Sn$_{2}$CuNiCo in #156 (cell parameters taken from CoNiCuAl$_{2}$) was studied in HSE, where its calculated energy band gap equals 0.00 eV.
Within r²SCAN, In$_{3}$BP$_{3}$Sb in #156 (cell parameters taken from Ga$_{3}$BP$_{3}$Sb) is found to have a calculated energy band gap of 0.00 eV.
Within DFT-LDA, GaCaH$_{5}$ in #216 is found to have a calculated energy band gap of 2.28 eV.
Within HSE, Ir2Al2Ge in P-3m1 is found to have a calculated energy band gap of 0.00 eV.